Q: What does r2SCAN give for BaMg3GeAs [C2/m] (no spin)?
A: The computed E_gap is 0.00 eV.